clean Co(0001) surface versus an a-HfO2 surface with 6.7 OH groups per nm², initial uptake of tetrakis(dimethylamido)hafnium after the inhibitor acetylacetone (enol) (100 Pa; a full layer wherever it stays), precursor at 10 Pa by transition-state theory on r2SCAN+rVV10 (no better than guessing on published processes) (remark: this method missed its lab check on sticking probabilities; first steps on ideal surfaces, not a film's selectivity; one patch of a glass that a learned potential made; the limits are for a further step that takes 1 s or no time; this approach missed its lab check on selectivity; uptake on Co(0001) is rough; uptake on HfO2 may be too low) → lower bound on the orders of magnitude by which uptake is faster on Co(0001) than on HfO2 at 150 °C -10.3, lower bound on the orders of magnitude by which uptake is faster on Co(0001) than on HfO2 at 250 °C -8.1, lower bound on the orders of magnitude by which uptake is faster on Co(0001) than on HfO2 at 350 °C -6.6, maximum log10 ratio of uptake rates, Co(0001) over HfO2, at 150 °C (upper bound) -3.5, maximum log10 ratio of uptake rates, Co(0001) over HfO2, at 250 °C (upper bound) 0.1, maximum log10 ratio of uptake rates, Co(0001) over HfO2, at 350 °C (upper bound) 2.2